{"formula": "Fe4AlSi3", "sg": "P4/mmm", "case": "-1.6% biaxial strain in the (100) plane", "xc": "PBEsol", "electronic density of states near the Fermi level (within about 0.2 eV) [states/eV per atom]": 0.426, "strain energy [meV per atom]": 9.183, "mean in-plane stress (negative in compression) [GPa]": -9.058}
{"formula": "tetragonal Co₂B", "sg": "I4/mcm", "case": "-1.2% biaxial strain in the (001) plane", "xc": "HSE06", "magnetic moment [μB/atom]": 0.96, "observed": "unstrained Co2B (I4/mcm): saturation moment per atom = 0.507 μB (printed per 3d atom)"}
{"formula": "Ti3Pd4", "sg": "I4/mmm", "xc": "EAM (force field)", "lowest optical phonon frequency at Γ (imaginary shown as negative) [cm⁻¹]": 81.30}
{"formula": "orthorhombic FeHf₂Si₂", "sg": "Immm", "xc": "r2SCAN", "electronic density of states near the Fermi level (within about 0.2 eV) [states/eV per atom]": 0.580, "arithmetic mean of the Voigt and Reuss shear moduli [GPa]": 120.0, "E_Hill [GPa]": 295.9, "ν_VRH": 0.232, "longitudinal wave velocity of the polycrystalline aggregate [km/s]": 5.820, "transverse elastic wave velocity in the polycrystal [km/s]": 3.437}
{"formula": "trigonal Mg₃Nb₆O₁₁", "sg": "P3̄m1", "xc": "HSE06", "computed lowest direct bandgap [eV]": 1.746}
{"formula": "rhombohedral MgSc₂S₄", "sg": "R3̄m", "case": "+5.4% shear strain between [11-20] and [1-100]", "xc": "rev-vdW-DF2", "hole eff. mass (directional harmonic avg.) [mₑ]": 1.654, "strain energy [meV per atom]": 3.088, "shear stress [GPa]": 0.778}
{"formula": "tetragonal LaAgSbF", "sg": "P4/nmm", "case": "-3% uniaxial strain along [001], other dimensions held", "xc": "AM05", "electronic density of states near the Fermi level (within about 0.2 eV) [states/eV per atom]": 0.034}
{"formula": "tetragonal Zr₅Ni₂Au", "sg": "P4̄m2", "xc": "r2SCAN", "V/N [Å^3/atom]": 18.6}
{"formula": "triclinic C₅H₁₀N₂O₇P₂", "sg": "P1̄", "case": "at 4 GPa", "xc": "HSE06+D3", "remark": "doubtful", "electron effective mass [mₑ]": 3.71}
{"formula": "orthorhombic Co₅Ni₃Cu₂", "sg": "Amm2", "xc": "HSE06", "computed energy band gap [eV]": 0.00}
{"formula": "MoNi3Ge2Si2", "sg": "Amm2", "xc": "MS2", "electronic density of states near the Fermi level (within about 0.2 eV) [states/eV per atom]": 0.560}
{"formula": "trigonal Hf₂Sn₃S₆Se₄", "sg": "P3m1", "case": "at 3 GPa", "xc": "rev-vdW-DF2", "electron effective mass [mₑ]": 0.48}
{"formula": "PbOsF6", "sg": "R-3", "xc": "r2SCAN", "V/N [Å^3/atom]": 13.3}
{"formula": "tetragonal SrSnO3", "sg": "I4/mcm", "case": "+3% biaxial strain in the (001) plane", "xc": "N12", "remark": "doubtful", "hole eff. mass (directional harmonic avg.) [mₑ]": 1.859}
{"formula": "triclinic HfZn₃AlGa₂", "sg": "P1", "xc": "MS-B86bl", "electronic density of states near the Fermi level (within about 0.4 eV) [states/eV per atom]": 0.283}
{"formula": "monoclinic Ni₃Ag₂Cu₂", "sg": "C2/m", "case": "on the lattice of Pd3Ag2Cu2", "xc": "PBEsol", "longitudinal wave velocity of the polycrystalline aggregate [km/s]": 3.606, "transverse elastic wave velocity in the polycrystal [km/s]": 1.839, "θ_D from elastic constants [K]": 253.0}
{"formula": "MnFeRhGe", "sg": "F-43m", "case": "-0.8% biaxial strain in the (111) plane", "xc": "r2SCAN", "magnetic moment [μB/atom]": 1.05}
{"formula": "rhombohedral Cu₃NbS₃Se", "sg": "R3m", "xc": "DD-PBE0", "computed energy band gap [eV]": 2.66}
{"formula": "tetragonal Zr₄NiGa", "sg": "P4/mcc", "case": "at 6 GPa", "xc": "WC", "computed energy band gap [eV]": 0.00}
{"formula": "cubic MgTaCo₂", "sg": "Fm3̄m", "case": "on the lattice of MgTaRu2", "xc": "PBEsol", "single-crystal elastic constant C12 [GPa]": 65.95, "single-crystal elastic constant C44 [GPa]": 64.51, "largest local spin magnetic moment μ_spin [μB]": 0.655, "ν_VRH": 0.253, "longitudinal wave velocity of the polycrystalline aggregate [km/s]": 4.597, "transverse elastic wave velocity in the polycrystal [km/s]": 2.644}
{"formula": "trigonal BiNb₂Te₃", "sg": "P3̄m1", "case": "on the lattice of BiSb2Te3", "xc": "rev-vdW-DF2", "remark": "doubtful: a control may not isolate what it is meant to, or may not be quite as described", "nearest-neighbor distance averaged over all atoms [Å]": 2.847, "avg. 1NN shell distance (Nb site) [Å]": 2.751}
{"formula": "LiAgPb2Te2F2", "sg": "P-4m2", "xc": "PET-MAD-S 1.6 (machine-learned potential)", "arithmetic mean of the Voigt and Reuss shear moduli [GPa]": 13.34, "E_Hill [GPa]": 36.56, "single-crystal elastic constant C11 [GPa]": 80.48, "single-crystal elastic constant C12 [GPa]": 32.66, "single-crystal elastic constant C13 [GPa]": 36.52, "single-crystal elastic constant C33 [GPa]": 56.24}
{"formula": "tetragonal GeSn₂Zn₃O₆", "sg": "P4mm", "case": "at 2 GPa", "xc": "r2SCAN+rVV10", "V/N [Å^3/atom]": 13.9}
{"formula": "tetragonal RhCd₃Cu₄", "sg": "I4/mmm", "case": "on the lattice of RhAu3Cu4", "xc": "MACE-MPA-0 (machine-learned potential)", "arithmetic mean of the Voigt and Reuss shear moduli [GPa]": 42.69, "E_Hill [GPa]": 116.7, "single-crystal elastic constant C11 [GPa]": 195.0, "single-crystal elastic constant C12 [GPa]": 104.2, "single-crystal elastic constant C13 [GPa]": 139.5, "single-crystal elastic constant C33 [GPa]": 160.3}